{"compound": "rock-salt BaO", "space_group": "Fm-3m, cubic", "method": "r2SCAN", "shear modulus [GPa]": 37, "Young's modulus [GPa]": 96, "experiment": "shear modulus 36.7 GPa"}
{"compound": "Al(SeH)Se", "space_group": "Pca2_1, orthorhombic", "method": "r2SCAN", "shear modulus [GPa]": 10, "Young's modulus [GPa]": 24}
{"compound": "RbAgHfTe3", "space_group": "P21/m", "method": "r2SCAN+rVV10", "shear modulus [GPa]": 14, "Young's modulus [GPa]": 36}
{"compound": "KFeF4", "space_group": "Cmcm, orthorhombic", "method": "r2SCAN+U", "shear modulus [GPa]": 26, "Young's modulus [GPa]": 65}